According to DFT (r2SCAN), LaRu3B2 [P6/mmm] has a superconducting gap of 0.53 meV, a gap spread of 80 %, a London penetration depth of 56 nm, a coherence length of 98 nm, a Sommerfeld coefficient with phonon enhancement of 15 mJ/(K² mol of formula units) and a states of both spins at Fermi level of 0.61 per eV per atom.
According to DFT (r2SCAN), monoclinic BiRuO4 [Pc] (at 300 kelvin) has a lattice thermal conductivity of 2.4 W/(m K), an isotopically pure lattice thermal conductivity of 2.4 W/(m K), a lattice thermal conductivity in 100 nm grains of 2.0 W/(m K), a lattice thermal diffusivity of 0.92 mm²/s, an isochoric heat capacity of 2.63 MJ/(m³ K) and a heat capacity weighted anharmonic linewidth percent of frequency of 3.2.
At the DFT (r2SCAN) level, trigonal YAgS2 [P3m1] (remark: without LO-TO splitting) shows a highest zone-center phonon of 320 cm⁻¹.
At the HSE06 with spin–orbit coupling level, holes in the valence band of rhombohedral Hf2Ru3Sb2 [R3m] shows a Seebeck coefficient at 300 K (doping 1e+18 per cm³) of 450 μV/K, a Seebeck coefficient at 300 K (doping 1e+19 per cm³) of 258 μV/K, a Seebeck coefficient at 300 K (doping 1e+20 per cm³) of 105 μV/K and a Seebeck coefficient at 300 K (doping 1e+21 per cm³) of 30 μV/K.